model SiOCH: methylated a-SiO2, 2.8 Si-CH3 nm⁻², 1.4 OH nm⁻², reaction OH* + phenol → OPh* + H2O, cell footprint 1.45 nm² | ωB97M-V//r2SCAN+rVV10 (remark: r2SCAN+rVV10 missed its lab check on barriers; one patch of a glass that a learned potential made; the slab may have a lower form) | activation barrier (from the adsorbed state) 1.49 eV | transition-state energy (relative to the separated reactants) 0.61 eV
otherwise clean Si0.5Ge0.5(001)-2×1, strained to the lattice of Si (−2.0%), reaction SiH2Cl* → SiHCl* + H* (decomposition of an adsorbed fragment; the group's H moves to a surface Si atom that is two bonds from its site, and its Si atom bonds to a surface Ge atom that is two bonds from its site) at the two atoms of one dimer (Si-SiH2Cl and Si-Cl), 2.36 nm² cell | HSE06-D3(BJ)//r2SCAN+rVV10 (remark: r2SCAN+rVV10 missed its lab check on barriers; a state with two lone dangling bonds may have a lower, spin-polarized form; one random arrangement of the alloy; the saddle may be that of another motion) | activation barrier 0.86 eV | reverse barrier 1.08 eV
Si(111), with one H on each top Si atom, etch step (*Si)GeH3 → *SiH + GeH2(g) (GeH2 leaving), 1.15 nm² cell | HSE06-D3(BJ)//r2SCAN+rVV10 (remark: r2SCAN+rVV10 missed its lab check on barriers; a lower path may exist; the products lie above the transition state; the saddle covers only part of the step) | activation barrier 1.52 eV | overall barrier (largest rise from any state to a later one, desorption included) 2.34 eV
amorphous Al2O3 with 7.2 OH per nm², reaction Mo(C6H6)2 → Mo(C6H6)* + C6H6 at a full inhibitor layer of acetylacetone (enol) (bound by Hacac + OH* → C5H7O2* + H2O; 3.6 per nm²), 1.11 nm² cell | rev-vdW-DF2//r2SCAN+rVV10 (remark: not checked against measurements; a higher saddle may lie on the way; from a constrained structure, not a true saddle; one patch of a glass that a learned potential made; the slab has a lower form) | activation barrier (from the adsorbed state) 4.74 eV
β-Si3N4(0001) with 6.0 OH and 6.0 NH per nm², reaction OH* + AcOH → OAc* + H2O (AcOH = acetic acid), 1.50 nm² cell | ωB97M-V//r2SCAN+rVV10 (remark: r2SCAN+rVV10 missed its lab check on barriers; the slab has a lower form) | activation barrier (from the adsorbed state) 1.97 eV | transition-state energy (relative to the separated reactants) 1.16 eV